Simulation summary

| Formula | Symmetry | Case | Method | Remark | Result |
|---|---|---|---|---|---|
| normal spinel Mg₂O₄Sn | - | - | HSE | - | formation energy per atom -2.35 eV atom⁻¹ |
| orthorhombic AgCaCuSi₂ | F222 | - | rev-vdW-DF2 | - | average volume per atom 17.8 Å^3/atom |
| rhombohedral Al₃NiTi₂ | R-3m | - | GGA-PBEsol | - | electronic DOS in a window of about ±0.2 eV centered on the Fermi energy 1.080 states/eV per atom; shear modulus (VRH average) 96.12 GPa; VRH Young's modulus 233.7 GPa; elastic stiffness coefficient c11 264.3 GPa; elastic stiffness coefficient c12 58.36 GPa; elastic stiffness coefficient c13 79.50 GPa |
| trigonal C₃Ta₂TiV₃ | P3m1 | - | DFT-LDA | - | formation energy per atom -0.54 eV atom⁻¹ |
| tetragonal MoSn₂ | I4/mcm | - | HSE | - | electronic DOS in a window of about ±0.4 eV centered on the Fermi energy 0.293 states/eV per atom; shear modulus (VRH average) 95.42 GPa; VRH Young's modulus 231.6 GPa; elastic stiffness coefficient c11 264.1 GPa; elastic stiffness coefficient c12 58.28 GPa; elastic stiffness coefficient c13 70.24 GPa |
| trigonal C₂CsPtRb | P3m1 | - | HSE | - | formation energy per atom -0.13 eV atom⁻¹ |
| trigonal Mn₂S₆Zr | P-3m1 | - | r²SCAN | - | maximum site-projected spin moment 3.309 Bohr magnetons |
| tetragonal BCoLuN | P4/nmm | - | vdW-DF-cx | - | average volume per atom 10.6 Å^3/atom |
| rhombohedral ordered Sc₀.₅In₀.₅N | R3m | (0001) biaxial strain, ε∥ = -1.5%, ε⊥ = 0 | PET-MAD-S 1.6+D3(BJ) (machine-learned potential) | - | E_strained − E_unstrained 7.143 meV per atom; mean in-plane normal stress in the tension-positive convention -5.314 GPa |
| tetragonal NiRh₂W | I4/mmm | - | HSE | - | minimum optical phonon frequency ω_min at the Γ point (imaginary modes negative) 141.6 cm^-1 |
| tetragonal CuGaTe₄Zn₂ | I-42m | - | GGA-PBEsol | - | formation energy per atom -0.31 eV atom⁻¹ |
| trigonal ordered ReS₀.₅Te₁.₅ | P-3m1 | - | DFT-LDA | doubtful: it includes the strain energy of another functional's geometry | formation energy per atom 0.08 eV atom⁻¹ |